1. lone Fe adatom at a square-microfaceted A step on Ag(111): DFT-PBEsol (remark: the same calculation in r2SCAN+rVV10 missed its lab check on barriers) E_a for hopping on the upper terrace 0.085 eV, migration barrier along the step bottom, by hopping 0.418 eV, hopping barrier for interlayer transport down the step, measured from the upper-edge site 0.629 eV, additional step-edge barrier for hopping down, taken as descent saddle energy minus terrace saddle energy 0.569 eV, step-down diffusion barrier via atomic exchange, relative to the upper-edge site 0.210 eV, step-edge (Ehrlich–Schwoebel) barrier for interlayer exchange, descent saddle minus terrace saddle 0.151 eV
2. lone Au adatom at a square-microfaceted A step on Re(0001): r²SCAN+rVV10 (remark: this method missed its lab check on barriers) E_a for hopping on the upper terrace 0.208 eV, migration barrier along the step bottom, by hopping 0.539 eV, hopping barrier for interlayer transport down the step, measured from the upper-edge site 0.179 eV, additional step-edge barrier for hopping down, taken as descent saddle energy minus terrace saddle energy -0.106 eV